DFT results

We ran MS-B86bl on La2Se6Tl3Y [C2/m, no. 12] (remark: doubtful: it includes the strain energy of another functional's geometry) and found that its LaTlSe2–YTlSe2 mixing energy (R-3m endmembers as reference) is 3.848 meV atom⁻¹.